Crystal  Space group  System  Theory  Remark  Result
Ti3Se2S4  C2/m  -  r2SCAN+D3(BJ)  -  volume 20 Å³/atom
orthorhombic GeHfO8Ti2  Cmmm  -  r2SCAN meta-GGA  -  volume 11 Å³/atom
L10 AuCu  -  -2.4% [001] uniaxial strain  DFT (PBEsol)  -  density of states within about 0.2 eV of the Fermi level 0.300 states/eV per atom
orthorhombic AlInPSb  P222_1  -  r2SCAN meta-GGA  -  longitudinal speed of sound in a polycrystal 4.855 km/s; transverse speed of sound in a polycrystal 2.711 km/s; elastic Debye temperature 298.6 K
monoclinic Cs2Mg2SnTe4  C2/m  -  r2SCAN+SOC  -  volume 39 Å³/atom
tetragonal AgGa2LiSe4  I-4  -  SG4  -  electron effective mass 0.14 m_e
Pb4ZnS3Se2  R3m  -  HSE06 hybrid DFT  -  formation energy -0.5 eV/atom
trigonal S2TeZn3  P3m1  -  PET-OMat-S+D3(BJ) (machine-learned potential)  -  formation energy -0.6 eV/atom
tetragonal AsPd5Zn  P4/mmm  -  DFT (PBEsol)  -  bulk modulus 176 GPa
triclinic GeLi2MgSSe3  P1  -  r2SCAN meta-GGA  doubtful  electron effective mass 0.73 m_e
RuGe2  I4/mcm  -  HSE06 hybrid DFT  -  volume 15 Å³/atom
cubic AlBa2O6Ta  Fm-3m  -  DFT (PBEsol)  -  electron effective mass 0.84 m_e
cubic CrMo2W  F-43m  biaxially strained by -2.25% in the (001) plane  DFT (PBEsol)  without LO-TO splitting  highest zone-center phonon 282 cm-1
RuIn3  P42/mnm  -  PET-MAD-S 1.6 (machine-learned potential)  -  volume 22 Å³/atom
Heusler alloy GeRu2Ti  -  -  PET-OMAD-S (machine-learned potential)  -  bulk modulus 227 GPa
hexagonal FeGeN2  P6_3/mmc  -  DFT-LDA  -  volume 10 Å³/atom
trigonal S5Se5V4Zr  P3m1  -  r2SCAN+D3(BJ)  -  density of states within about 0.4 eV of the Fermi level 0.525 states/eV per atom; spin polarisation near the Fermi level 80.62 %; largest spin moment on one atom 1.270 μB
tetragonal LaN2Ti  P4/mmm  -  vdW-DF-C09  -  formation energy -1.8 eV/atom
orthorhombic Ca2O3Zn  Immm  -  SevenNet-l3i5 (machine-learned potential)  without LO-TO splitting  highest zone-center phonon 644 cm-1
monoclinic Ge3S2Se6Zr  Pm  -  HSE06+D3(BJ)  -  formation energy -0.5 eV/atom
triclinic GaInS2SeTeZn  P1  -  WC  -  volume 26 Å³/atom
trigonal Ga3Ge2O14SbSr3  P321  biaxially strained by -1.5% in the (0001) plane  DFT (PBEsol)  -  energy relative to the unstrained cell 3.184 meV/atom; mean in-plane stress, positive in tension -2.581 GPa
monoclinic Al3Ca3CoCu2Sr3  Cm  external pressure of 1 GPa  r2SCAN meta-GGA  -  lowest optical phonon at the zone centre (negative if imaginary) 70.88 cm⁻¹
tetragonal CuMoNiTi3  I4/mmm  biaxially strained by +1% in the (110) plane  EAM (force field)  -  lowest optical phonon at the zone centre (negative if imaginary) 76.31 cm⁻¹